Simulation summary

With DFT-HSE06, we obtain for a lutetium-on-hafnium substitution in monoclinic hafnia (charge 0, spin 1/2, about C1 symmetry, nucleus: Hf with 7 O at 2.04 to 2.22 Å, 2.21 Å from the atom with the most spin) (remark: a lower, rearranged state exists; the isotropic part lacks core polarization) a principal component of A(¹⁷⁷Hf) with the smallest absolute value of -13.6 MHz, a hafnium-177 hyperfine interaction tensor eigenvalue with the middle absolute value of -14.5 MHz and a largest-magnitude principal value of the ¹⁷⁷Hf hyperfine tensor of -16.1 MHz.
Calculations on C on O's site next to C on O's site in HfZrO4 (space group Pc) (polar orthorhombic phase, Hf and Zr in alternate (001) planes, charge -1, spin 1/2, on the O site with 2 Hf and 2 Zr at a mean 2.19 Å and the O site with 2 Hf and 2 Zr at a mean 2.19 Å, about C1 symmetry, nucleus: Hf with 6 O at 2.04 to 2.28 Å and 1 C at 2.48 Å, 3.55 Å from the atom with the most spin, mean of 2 alike) with DFT-HSE06 (remark: hardly checked against measurements for such a metal; this charge is never the stable one; the orbital term is left out, and may be large; the isotropic part lacks core polarization) yield a principal component of A(¹⁷⁷Hf) with the smallest absolute value of 72.4 MHz, a hafnium-177 hyperfine interaction tensor eigenvalue with the middle absolute value of 74.6 MHz and a largest-magnitude principal value of the ¹⁷⁷Hf hyperfine tensor of 90.0 MHz.